DFT results

According to PBEsol, CoNiAu2Sn8 [Cmmm] has a theoretical bandgap of 0.00 eV.
At the r2SCAN level, Ti4PtNiAl6 [Imm2] (+1% biaxial strain in the (001) plane) shows a largest Ti–ligand distance in the first coordination shell of 2.944 angstrom and a strain component in the direction normal to (001) of -0.872 %.
According to rev-vdW-DF2, Ni5Al [Pmmn] has a magnetic moment of 0.17 μ_B/atom.
At the PBEsol level, GdCoPbSi2 [Aem2] (at 10 GPa) shows a largest Gd–ligand distance in the first coordination shell of 3.353 angstrom and a relative volume change of -8.112 %.
At the PBEsol level, ScWN3 [Pmc2_1] (remark: without LO-TO splitting) shows a highest phonon wavenumber at q = 0 (without LO–TO splitting) of 912 cm-1.
According to r2SCAN, Mn5ZnGa4 [P4/mmm] (+1.6% biaxial strain in the (001) plane) has a density of states N(E) averaged over approximately EF ± 0.2 eV of 0.505 states/eV per atom, a spin polarisation in the vicinity of the Fermi level of -35.58 % and a largest local spin magnetic moment μ_spin of 3.085 μB.
According to PBEsol, RbAlBiH [R3m] has a mean atomic volume of 28.3 Å^3/atom.
According to PBEsol, TiNi2Pt [P4/mmm] has a density of states N(E) averaged over approximately EF ± 0.2 eV of 0.331 states/eV per atom, a Fermi-surface average of vF of 2.392 10⁵ m/s, a Hill shear modulus of 119.7 GPa, a polycrystalline Young's modulus (Hill) of 306.6 GPa, an elastic tensor component C11 of 356.2 GPa and an elastic tensor component C12 of 176.6 GPa.
At the SevenNet-l3i5 (machine-learned potential) level, plutonium selenide [Pm-3m] shows a longitudinal sound speed in the polycrystalline material of 3.164 km/s, a polycrystalline shear wave velocity of 1.884 km/s and a θD^el of 215.5 K.
According to PBEsol, CoPtPdNi [P2/m] has an E_form of 0.03 eV per atom.
At the PBEsol level, Re3P [I-4] shows a mean atomic volume of 13.7 Å^3/atom.
According to r2SCAN, RbHgNO3Cl2 [P63/mmc] has an E_form of -0.95 eV per atom.
According to PBEsol, Rb2KNaCu2Sb2 [Pm] (on the lattice of Rb2KNaCu2As2) has an electron band mass of 0.39 m_e.
According to PBEsol+D3, CsKTeF6 [P312] (+2.4% shear strain between [0001] and [11-20]) has a strain-induced change in total energy of 0.366 meV atom⁻¹ and a σ_shear of 0.213 GPa.
According to HISS, manganous chloride [P2_1] (on the lattice of CrCl2) has a theoretical bandgap of 5.74 eV.
According to PBEsol, CrAlF6 [R-3] (remark: doubtful) has a direction-averaged hole mass mh (harmonic mean) of 6.008 m_e.
At the rVV10 level, C10H4P2S2 [P2_1/c] (remark: doubtful: the k-mesh, or the interpolation on it, may be too coarse) shows a density of states N(E) averaged over approximately EF ± 0.4 eV of 0.121 states/eV per atom.
At the SCAN+rVV10 level, Sb2S2Se [R-3m] shows a mean atomic volume of 25.3 Å^3/atom.
According to OFR2, Rb2TeAt6 [I4/m] has an electron band mass of 0.39 m_e.
According to r2SCAN, Sc4RuCo [I422] (at 8 GPa) has a mean atomic volume of 17.8 Å^3/atom.
According to EAM (force field), Fe2Co3Pt [P-3m1] (-2.4% uniaxial strain along [0001]) has a strain-induced change in total energy of 7.360 meV atom⁻¹ and a uniaxial normal stress (compression negative) of -8.972 GPa.
At the PET-MAD-S 1.6+D3(BJ) (machine-learned potential) level, C16H10O4S10 [P-1] (at 2 GPa) (remark: without LO-TO splitting) shows a highest phonon wavenumber at q = 0 (without LO–TO splitting) of 3205 cm-1.
At the PBEsol level, TiMnPtIn [F-43m] (on the lattice of TiMnPtAl) shows a theoretical bandgap of 0.00 eV.
At the WC level, Co2Cu3NiAl6 [Pm] (+4.5% uniaxial strain along [001]) shows a density of states N(E) averaged over approximately EF ± 0.4 eV of 0.383 states/eV per atom.